{"formula": "Ac2AgCsS4", "sg": "Cmcm", "xc": "r2SCAN+rVV10", "average net Bader charge per Cs atom [e]": 0.80, "average net Bader charge per Ag atom [e]": 0.28, "average net Bader charge per Ac atom [e]": 2.06, "average net Bader charge per S atom [e]": -1.30}
{"formula": "W3Co3C", "sg": "Fd-3m", "xc": "DFT (r2SCAN)", "average net Bader charge per W atom [e]": 0.83, "average net Bader charge per Co atom [e]": -0.24, "average net Bader charge per C atom [e]": -1.77}
{"formula": "ordered TlTe0.5S1.5", "sg": "Pnma", "xc": "r2SCAN+rVV10", "average net Bader charge per Tl atom [e]": 0.62, "average net Bader charge per Te atom [e]": 1.17, "average net Bader charge per S atom [e]": -0.80}
{"formula": "IPuS", "sg": "Pmmn", "xc": "r2SCAN+rVV10", "average net Bader charge per Pu atom [e]": 1.81, "average net Bader charge per S atom [e]": -1.22, "average net Bader charge per I atom [e]": -0.60}